Calculations on Mg2ZnCdSe4 in Cm, #8 ((010)-plane biaxial strain: +1%) with DFT-LDA yield an atomic volume of 25.5 A^3/atom.

Calculations on Hf2VMo2 in R-3m with SCAN+rVV10 yield a formation energy from the elements of 0.02 eV atom⁻¹.

Calculations on NiO2F2 in P-1, #2 (using the PdO2F2 cell parameters) with rVV10 (remark: without LO-TO splitting) yield an ω_max(Γ) of 1207 cm-1.

With DFT-LDA, we obtain for Fe2Ni3Pt in P4/mmm, #123 (remark: doubtful: it includes the strain energy of another functional's geometry) a formation energy from the elements of -0.01 eV atom⁻¹.

With HISS, we obtain for CdRhNiSn in F-43m, #216 a calculated bandgap energy of 0.00 eV.

With DFT-LDA, we obtain for MoW3N4 in Amm2, #38 an electronic density of states near the Fermi level (within about 0.2 eV) of 0.503 states/eV per atom.

Calculations on CoMn in Pm-3m, #221 with HSE06 hybrid DFT (remark: doubtful) yield a formation energy from the elements of -0.03 eV atom⁻¹.

Calculations on PtSeO4 in I-4 with PET-MAD-S 1.6 (machine-learned potential) yield an atomic volume of 13.4 A^3/atom.